Simulation summary

Crystal & Symmetry & System & Method & Typical Mo–Mo nearest-neighbor distance [Å] & Typical nearest-neighbor distance from Mo to Ta [Å] & Typical Ta–Ta nearest-neighbor distance [Å] \\
\hline
tantalum metal & Im-3m & molybdenum atoms randomly occupying tantalum lattice sites, N_defects/N_sites = 6.0/100 & DFT-PBEsol & 3.56 & 2.76 & 2.81 \\